Computed values

Formula; Symmetry; Case; Method; Total gallium spin population [electrons]; Total indium spin population [electrons]; Total manganese spin population [electrons]; Total oxygen spin population [electrons]; Total zinc spin population [electrons]
InGaZnO4; P2/m; Mn on Ga's site, Ga and Zn ordered in rows, charge 0, spin 2, about Cs symmetry; PBEsol on HSE06 geometries; 0.03; 0.01; 3.60; 0.33; 0.04